Simulation summary

Formula; Space group; System; Functional; Calculated band gap [eV]; expt.
AuKRbSb; No. 59; -; HSE06; 1.54; -
BCo4Lu; No. 65; nonmagnetic calculation; r2SCAN; 0.00; -
β-MnO2; P42/mnm; -; PBE; 0.34; band gap = 0.26 eV (β)
O3SSn; No. 148; -; r²SCANh; 2.84; -
BLiMgO3; No. 174; -; r2SCAN; 5.30; -
Cs2F9Tl3Zn2; No. 139; -; HSE06; 4.99; -
Au3IK4; No. 166; -; HSE06; 1.19; -
K2LiCuO2; Fmmm; -; HSE06; 2.90; -